With r2SCAN meta-GGA, we obtain for MnAu2Sn3 (P63/mmc) a formation energy of -0.12 eV atom⁻¹.